First-principles data

| formula | system | functional | remark | result |
|---|---|---|---|---|
| short-circuited capacitor of tetragonal P4mm PbZr0.5Ti0.5O3(001) with Ir-terminated IrAl(001) electrodes | 17 cation planes thick, ending in (Zr,Ti)O2, ordered alloy, CsCl-type IrAl strained to fit the film, abrupt single-domain model | LDA on r2SCAN+rVV10 geometries | the same calculation in r2SCAN+rVV10 missed its lab check; the electrode is strained by up to 5.7%; sensitive to the k-mesh; carriers spilled into the film in r2SCAN+rVV10, so barriers and fields reflect a pinned band edge, not the interface; includes any change in the interface's bonding | change in electron barrier height on polarisation reversal (pointing away from the electrode minus towards it) 1.14 eV |
| a shorted capacitor of polar (Pca21) Hf0.5Zr0.5O2 (001) between Cu(110) electrodes | 8 cation planes thick, ordered alloy, fcc Cu strained to fit the film, abrupt single-domain model, polarization counted from cubic fluorite | PBEsol on r2SCAN+rVV10 geometries | the same calculation in r2SCAN+rVV10 missed its lab check; includes any change in the interface's bonding | change in electron barrier height on polarisation reversal (pointing away from the electrode minus towards it) -0.43 eV |
| a shorted capacitor of polar (Pca21) HfO2 (001) between RhAl(110) electrodes | 8 cation planes thick, CsCl-type RhAl strained to fit the film, abrupt single-domain model, polarization counted from cubic fluorite | LDA on r2SCAN+rVV10 geometries | the same calculation in r2SCAN+rVV10 missed its lab check; includes any change in the interface's bonding | change in electron barrier height on polarisation reversal (pointing away from the electrode minus towards it) -0.60 eV |
| Mo/o-Hf0.5Zr0.5O2/Mo stack in short circuit ((001)-oriented Pca2_1 film, (110)-oriented metal) | 8 cation planes thick, ordered alloy, bcc Mo strained to fit the film, abrupt single-domain model, polarization counted from cubic fluorite, with 1/2 O added for each outermost cation at its top interface, at the top electrode | r2SCAN+rVV10 | this method missed its lab check; includes any change in the interface's bonding | change in electron barrier height on polarisation reversal (pointing away from the electrode minus towards it) -0.19 eV; effective screening length λ_eff -0.016 Å |
| wurtzite Al0.75Y0.25N(0001) film sandwiched between N-terminated ZrN(111) electrodes under short-circuit conditions | single-domain film of 8 cation layers, zigzag-chain ordering of the minority cation, NaCl-type ZrN coherently strained to the film | r2SCAN+rVV10 | this method missed its lab check; an electrode reconstructed; an interface reacted; includes any change in the interface's bonding | change in electron barrier height on polarisation reversal (pointing away from the electrode minus towards it) 0.85 eV; effective screening length λ_eff 0.034 Å |
| short-circuited Rh(001)/PbTiO3(001)/Rh(001) capacitor with a tetragonal P4mm film | 16 cation planes thick, ending in TiO2 below and PbO above, fcc Rh strained to fit the film, abrupt single-domain model, at the top electrode | spin-polarized r2SCAN+rVV10 on geometries relaxed without spin | the same calculation in r2SCAN+rVV10 missed its lab check; carriers spilled into the film in r2SCAN+rVV10, so barriers and fields reflect a pinned band edge, not the interface; includes any change in the interface's bonding | change in electron barrier height on polarisation reversal (pointing away from the electrode minus towards it) 0.02 eV |
| W/o-Hf0.5Zr0.5O2/W stack in short circuit ((001)-oriented Pca2_1 film, (110)-oriented metal) | 8 cation planes thick, ordered alloy, bcc W strained to fit the film, abrupt single-domain model, polarization counted from cubic fluorite, with 1/2 O added and 1/2 H added for each outermost cation at its top interface, at the top electrode | RPBE on r2SCAN+rVV10 geometries | the same calculation in r2SCAN+rVV10 missed its lab check; includes any change in the interface's bonding | change in electron barrier height on polarisation reversal (pointing away from the electrode minus towards it) -0.11 eV |
| polar orthorhombic Hf0.5Zr0.5O2(111) thin film (space group Pca2_1) with rhodium (111) top and bottom electrodes shorted together | 6 cation planes thick, ordered alloy, fcc Rh strained to fit the film, abrupt single-domain model, polarization counted from cubic fluorite, with 1/2 O removed for each outermost cation at its top interface, at the bottom electrode | TASK on r2SCAN+rVV10 geometries | the same calculation in r2SCAN+rVV10 missed its lab check; includes any change in the interface's bonding | change in electron barrier height on polarisation reversal (pointing away from the electrode minus towards it) -0.16 eV |
| wurtzite Zn0.67Mg0.33O(0001) film sandwiched between Al-terminated RuAl(001) electrodes under short-circuit conditions | 8-cation-plane alloy film, zigzag-chain minority-cation order, CsCl-type RuAl strained to match, abrupt contacts, single-domain state | r2SCAN+rVV10 | this method missed its lab check; the electrode is strained by up to 5.9%; sensitive to the k-mesh; carriers spilled into the film in r2SCAN+rVV10, so barriers and fields reflect a pinned band edge, not the interface; includes any change in the interface's bonding | change in electron barrier height on polarisation reversal (pointing away from the electrode minus towards it) 0.33 eV; effective screening length λ_eff 0.018 Å |
| TiC/o-ZrO2/TiC stack in short circuit ((001)-oriented Pca2_1 film, Ti-terminated (111) electrodes) | 8 cation layers, rock-salt TiC strained to match the film, abrupt interfaces, single domain, polarization referenced to cubic fluorite | spin-polarized r2SCAN+rVV10 on geometries relaxed without spin | the same calculation in r2SCAN+rVV10 missed its lab check; includes any change in the interface's bonding | change in electron barrier height on polarisation reversal (pointing away from the electrode minus towards it) 0.13 eV |
| wurtzite Al0.86B0.14N(0001) film sandwiched between Ti-terminated TiN(111) electrodes under short-circuit conditions | single-domain film of 8 cation layers, zigzag-chain ordering of the minority cation, NaCl-type TiN coherently strained to the film | TASK on r2SCAN+rVV10 geometries | the same calculation in r2SCAN+rVV10 missed its lab check; an interface reacted; includes any change in the interface's bonding | change in electron barrier height on polarisation reversal (pointing away from the electrode minus towards it) -0.60 eV |
| short-circuited Ni(001)/PbZr0.5Ti0.5O3(001)/Ni(001) capacitor with a tetragonal P4mm film | 16 cation planes thick, ending in (Zr,Ti)O2 below and PbO above, ordered alloy, fcc Ni strained to fit the film, single domain, at the bottom electrode | RPBE on r2SCAN+rVV10 geometries | the same calculation in r2SCAN+rVV10 missed its lab check; an interface reacted; carriers spilled into the film in r2SCAN+rVV10, so barriers and fields reflect a pinned band edge, not the interface; includes any change in the interface's bonding | change in electron barrier height on polarisation reversal (pointing away from the electrode minus towards it) 1.55 eV |
| TiN/o-ZrO2/TiN stack in short circuit ((001)-oriented Pca2_1 film, Ti-terminated (111) electrodes) | 8 cation planes thick, rock-salt TiN strained to fit the film, abrupt single-domain model, polarization counted from cubic fluorite, with 1/2 O removed and 1/2 F added for each outermost cation at its top interface, at the top electrode | TASK on r2SCAN+rVV10 geometries | the same calculation in r2SCAN+rVV10 missed its lab check; a band edge is near the Fermi level in r2SCAN+rVV10, so carriers may spill into the film; electrons in the film probably pin an interface's barrier; includes any change in the interface's bonding | change in electron barrier height on polarisation reversal (pointing away from the electrode minus towards it) 0.12 eV |
| wurtzite Al0.67Sc0.33N(0001) thin-film capacitor with its top and bottom Pt(111) electrodes shorted together | 8 cation planes thick, ordered alloy with zigzag chains of the rarer cation, fcc Pt strained to fit the film, abrupt single-domain model, with W in place of the metal of the electrode's first plane at its top interface, at the top electrode | spin-polarized r2SCAN+rVV10 on geometries relaxed without spin | the same calculation in r2SCAN+rVV10 missed its lab check; an electrode reconstructed; includes any change in the interface's bonding | change in electron barrier height on polarisation reversal (pointing away from the electrode minus towards it) -0.86 eV |
| W/o-HfO2/W stack in short circuit ((001)-oriented Pca2_1 film, (110)-oriented metal) | 8 cation planes thick, bcc W strained to fit the film, abrupt single-domain model, polarization counted from cubic fluorite, with 1/2 N added for each outermost cation at its top interface, at the top electrode | TASK on r2SCAN+rVV10 geometries | the same calculation in r2SCAN+rVV10 missed its lab check; includes any change in the interface's bonding | change in electron barrier height on polarisation reversal (pointing away from the electrode minus towards it) 0.03 eV |
| RuAl(110)/Pca2_1-Hf0.5Zr0.5O2(001)/RuAl(110) heterostructure under short-circuit boundary conditions | 8 cation planes thick, ordered alloy, CsCl-type RuAl strained to fit the film, abrupt single-domain model, polarization counted from cubic fluorite, with 1/2 O removed for each outermost cation at its top interface, at the bottom electrode | PBEsol on r2SCAN+rVV10 geometries | the same calculation in r2SCAN+rVV10 missed its lab check; includes any change in the interface's bonding | change in electron barrier height on polarisation reversal (pointing away from the electrode minus towards it) -0.11 eV |